DFT results

Compound; Symmetry; Case; Functional; Result; expt.
FeCo3Mn4; P4/mmm; -; PBEsol; "shear modulus (VRH average) 110.0 GPa; aggregate Young's modulus Y (VRH) 284.4 GPa; elastic stiffness c11 316.6 GPa; elastic stiffness c12 183.8 GPa; elastic stiffness c13 185.7 GPa; elastic stiffness c33 316.4 GPa"; -
ScGa3C3; P63/mmc; -; PET-OMat-S (machine-learned potential); "shear modulus (VRH average) 111.4 GPa; aggregate Young's modulus Y (VRH) 265.4 GPa; elastic stiffness c11 347.8 GPa; elastic stiffness c12 92.54 GPa; elastic stiffness c13 55.12 GPa; elastic stiffness c33 227.0 GPa"; -
Zn2Hg2CdSe5; R3m; -; r2SCAN; "shear modulus (VRH average) 17.85 GPa; aggregate Young's modulus Y (VRH) 48.29 GPa; elastic stiffness c11 76.31 GPa; elastic stiffness c12 42.00 GPa; elastic stiffness c13 38.85 GPa"; -
NaCuC2; P4/mmm; -; SevenNet-0 (machine-learned potential); "shear modulus (VRH average) 22.14 GPa; aggregate Young's modulus Y (VRH) 57.56 GPa; elastic stiffness c11 41.87 GPa; elastic stiffness c12 18.13 GPa; elastic stiffness c13 4.94 GPa; elastic stiffness c33 464.8 GPa"; -
PtCo; P4/nmm; -; EAM (force field); "shear modulus (VRH average) 66.15 GPa; aggregate Young's modulus Y (VRH) 180.2 GPa; elastic stiffness c11 340.2 GPa; elastic stiffness c12 172.8 GPa; elastic stiffness c13 194.8 GPa; elastic stiffness c33 217.3 GPa"; PtCo (phase not stated): Young's modulus 196.13 GPa (tempered after quenching, partly ordered)
Fe2Ca3O4Cl2; I4/mmm; -; PET-OMat-S (machine-learned potential); "shear modulus (VRH average) 33.61 GPa; aggregate Young's modulus Y (VRH) 86.49 GPa; elastic stiffness c11 158.8 GPa; elastic stiffness c12 94.09 GPa; elastic stiffness c13 29.30 GPa; elastic stiffness c33 69.99 GPa"; -
Al3ZnCo4; P4/mmm; in the Co4ZnGa3 lattice; PET-OMat-S (machine-learned potential); "shear modulus (VRH average) 96.21 GPa; aggregate Young's modulus Y (VRH) 238.6 GPa; elastic stiffness c11 238.4 GPa; elastic stiffness c12 111.8 GPa; elastic stiffness c13 108.7 GPa; elastic stiffness c33 242.5 GPa"; -
Sn4MgN5; Immm; -; PET-MAD-S 1.6 (machine-learned potential); "shear modulus (VRH average) 81.55 GPa; aggregate Young's modulus Y (VRH) 208.3 GPa; VRH Poisson's ratio 0.277; longitudinal acoustic velocity (polycrystalline average) 6.004 km s⁻¹; transverse acoustic velocity vT in polycrystalline form 3.334 km s⁻¹; θD^el 471.6 K"; -